First-principles data

Q: What does PET-MAD-S 1.6 (machine-learned potential) give for NaYF₄ (sodium yttrium fluoride) [No. 166] (+0.5% [0001] uniaxial strain)?
A: The minimum optical phonon frequency ω_min at the Γ point (imaginary modes negative) is 112.5 1/cm.

Q: What does GGA-PBEsol give for Nb₂C (diniobium carbide) [No. 164]?
A: The minimum optical phonon frequency ω_min at the Γ point (imaginary modes negative) is 156.2 1/cm.